DFT results

Calculations on the reaction [C4H10O3P]H* + Hf(NEtMe)4 → [C4H10O3P]Hf(NEtMe)3* + HNEtMe (Hf(NEtMe)4 = tetrakis(ethylmethylamido)hafnium) at a full inhibitor layer of butylphosphonic acid (bound by BuPO3H2 + OH* → PC4H10O3* + H2O; 3.3 per nm²) on amorphous HfO2 with 6.7 OH per nm² (1.19 nm² cell, gas at 10 Pa) with transition-state theory on rev-vdW-DF2//r²SCAN+rVV10 (remark: not checked against measurements; from a constrained structure, not a true saddle; one patch of a glass that a learned potential made; with estimated vibrations) yield a Arrhenius activation energy of the reaction from the adsorbed state (250 °C) of 0.59 eV, a log10 of the rate constant of the reaction from the adsorbed state in s⁻¹ (250 °C) of 3.7, a log10 of the reverse rate constant in s⁻¹ (250 °C) of 4.4 and a log10 of the reaction probability per collision (250 °C) of -10.9.